First-principles data

We ran r²SCAN on Ti$_4$Rh$_5$In (P4/mmm, tetragonal) and found that its Im ε$_{inter}$ at ħω = 3 eV is 21 and its Im ε$_{inter}$ at ħω = 5 eV is 12.

When body-centered tetragonal erbium rhodium boride is calculated with r²SCAN, the Im ε$_{inter}$ at ħω = 3 eV is 14 and the Im ε$_{inter}$ at ħω = 5 eV is 7.8.

When La$_3$In$_3$AlGe$_2$ (P$\bar{6}$2m, hexagonal) is calculated with r²SCAN, the Im ε$_{inter}$ at ħω = 0.5 eV is 45, the Im ε$_{inter}$ at ħω = 0.75 eV is 55, the Im ε$_{inter}$ at ħω = 1 eV is 62, the Im ε$_{inter}$ at ħω = 1.25 eV is 44, the Im ε$_{inter}$ at ħω = 1.5 eV is 31 and the Im ε$_{inter}$ at ħω = 2 eV is 21.

We ran r²SCAN on La$_3$NiAl$_3$Sn$_2$ (P$\bar{6}$2m, hexagonal) and found that its Im ε$_{inter}$ at ħω = 3 eV is 19 and its Im ε$_{inter}$ at ħω = 5 eV is 7.1.

We ran r2SCAN+rVV10 on La$_5$GeS$_4$ (I4/m, tetragonal) and found that its Im ε$_{inter}$ at ħω = 3 eV is 4.7 and its Im ε$_{inter}$ at ħω = 5 eV is 4.6.

When YRuIrP$_2$ (I$\bar{4}$m2, tetragonal) is calculated with r²SCAN, the Im ε$_{inter}$ at ħω = 0.5 eV is 17, the Im ε$_{inter}$ at ħω = 0.75 eV is 20, the Im ε$_{inter}$ at ħω = 1 eV is 23, the Im ε$_{inter}$ at ħω = 1.25 eV is 24, the Im ε$_{inter}$ at ħω = 1.5 eV is 27 and the Im ε$_{inter}$ at ħω = 2 eV is 17.

When SrRu2GeN (Cmcm) is calculated with r²SCAN, the Im ε$_{inter}$ at ħω = 0.5 eV is 56, the Im ε$_{inter}$ at ħω = 0.75 eV is 32, the Im ε$_{inter}$ at ħω = 1 eV is 25, the Im ε$_{inter}$ at ħω = 1.25 eV is 21, the Im ε$_{inter}$ at ħω = 1.5 eV is 22 and the Im ε$_{inter}$ at ħω = 2 eV is 23.

When NbMnCoRu (F$\bar{4}$3m, cubic) is calculated with r²SCAN, the Im ε$_{inter}$ at ħω = 3 eV is 31 and the Im ε$_{inter}$ at ħω = 5 eV is 12.